r²SCAN gives neutral Ga on the As site (site 4 of 5) in Ga2Al4PAs5 [P3m1] (simulation box of 36 atoms) (remark: doubtful) a total spin magnetic moment of the cell of 0.139 μ_B and a largest local magnetic moment (spin contribution) of 0.017 μ_B. RPBE gives the (11-20) surface of GeSi3 [R3m] (3.9 Å film, hydrogen-capped) a valence band maximum below the vacuum level of 5.0 eV. GGA-PBEsol predicts that the (100) surface of ZrPtSi2 [Pmn2_1] (8.1 Å slab) has a nearest-neighbor distance averaged over all atoms of 2.525 Å, a slab thickness d between the centres of the outermost atoms of 6.266 Å and a smallest interatomic separation of 2.451 Å. GGA-PBEsol gives the (11-20) surface of In4NPAs2 [R3m] (6.1 Å slab) a valence band maximum below the vacuum level of 5.0 eV. GGA-PBEsol gives a neutral Zn vacancy in zinc metavanadate [C2] (36-atom host supercell, chemical potentials taken from the elemental phases) an energy of formation of 6.4 eV. PBEsol+D3(BJ) predicts that the (100) surface of rutile-type silicon dioxide (10.5 Å slab) (remark: doubtful: it includes the strain energy of another functional's geometry) has a surface formation energy of 1.7 J/m2. As measured, SiO2 (amorphous) has a mean surface energy of 0.259 J/m² (296 K, heat of solution). GGA-PBE predicts that P on the Te site (10-fold site) in K5Te3 [P-1] (1 of 12 replaced) (remark: doubtful) has a substitutional energy of 2.7 eV. GGA-PBEsol predicts that the (11-20) surface of ordered MgTe0.25Se0.75 [R3m] (4.3 Å slab) has a valence band maximum below the vacuum level of 6.1 eV. r²SCAN gives Te on the Se site in Cu2AlGaSe4 [I-4] (1 of 16 replaced) (remark: doubtful: it includes the strain energy of another functional's geometry) a substitutional energy of 0.7 eV. HSE06@PBE predicts that a nanosheet of HfZrS2Se2 [Cm] (1L) has a valence band maximum below the vacuum level of 6.3 eV. PET-MAD-S 1.6+D3(BJ) (machine-learned potential) predicts that In6TeSe2S3 [Cm] has a mean atomic volume of 29 Å3/atom. PET-OMAD-S (machine-learned potential) gives the (11-20) surface of GaBAsSb [R3m] (7.6 Å slab) a surface formation energy of 0.8 J/m2.